Calculated properties

Hf6Al2CN in C2/m was studied in DFT (PBEsol), where its average distance between N and its 6 nearest neighbours equals 2.240 Å and its average distance between C and its 6 nearest neighbours equals 2.252 Å.
Within DFT (PBE), monoclinic Nb4TaC2N3 in Pm, No. 6 is found to have an average distance between N and its 6 nearest neighbours of 2.245 Å and an average distance between C and its 6 nearest neighbours of 2.244 Å.